First-principles data

With r²SCAN, we obtain for SnZrScN (P-6m2, No. 187) (in the ScTiSnN lattice) a density of states within about 0.2 eV of the Fermi energy of 0.286 states/eV per atom.
Calculations on Al2Zn3S5Se (R3, No. 146) ((0001) plane strained biaxially by +3%) with PET-OMat-S (machine-learned potential) yield a volume of 23 Å3/atom.
Calculations on CdO (Pm-3m) (at 3 GPa) with GGA-PBEsol yield a density of states within about 0.2 eV of the Fermi energy of 0.292 states/eV per atom and a mean Fermi velocity ⟨v_F⟩ of 1.574 10⁵ m/s.
With HSE, we obtain for TiNb3CrN5 (Imm2) a net magnetization of 0.3 μ_B/atom.